Computed values

When tetragonal Ba2IrPtN (space group P4/mmm) is calculated with r2SCAN+rVV10, the ρλ product along the least favorable axis is 259 ×10⁻¹⁶ Ω m².
When tetragonal SrCuS2 (space group P4/nmm) is calculated with r2SCAN, the ρλ product along the least favorable axis is 150 ×10⁻¹⁶ Ω m².
When hexagonal Ti3MnRu2Al3 (space group P-62m) is calculated with r2SCAN, the ρλ product along the least favorable axis is 31.4 ×10⁻¹⁶ Ω m².
When tetragonal TiRhAu2 (space group P4/nmm) is calculated with r2SCAN, the ρλ product along the least favorable axis is 14.4 ×10⁻¹⁶ Ω m².
When orthorhombic SrCa2Ir (space group Cmcm) is calculated with r2SCAN, the ρλ product along the least favorable axis is 29.4 ×10⁻¹⁶ Ω m².
We ran r2SCAN on triclinic Nb3Se5 (space group P1) and found that its ρλ product along the least favorable axis is 561 ×10⁻¹⁶ Ω m².
When orthorhombic TiPdP (space group Pnma) is calculated with r2SCAN, the ρλ product along the least favorable axis is 34.1 ×10⁻¹⁶ Ω m² and the charge-current spin polarization P_j is 19 %.
We ran r2SCAN on Sc8Te4Se3S (space group R-3m) and found that its ρλ product along the least favorable axis is 91.0 ×10⁻¹⁶ Ω m².
We ran r2SCAN on Y4RuPd2 (space group R-3m) and found that its ρλ product along the least favorable axis is 18.3 ×10⁻¹⁶ Ω m².
We ran r2SCAN on tetragonal VNi2Ru (space group P4/mmm) and found that its ρλ product along the least favorable axis is 18.6 ×10⁻¹⁶ Ω m² and its charge-current spin polarization P_j is -24 %.
When VNiZn2 (space group P4/mmm) is calculated with r2SCAN, the ρλ product along the least favorable axis is 38.5 ×10⁻¹⁶ Ω m².
We ran r2SCAN on orthorhombic Ba2CaAlSi2 (space group Ibam) and found that its ρλ product along the least favorable axis is 65.5 ×10⁻¹⁶ Ω m² and its charge-current spin polarization P_j is 35 %.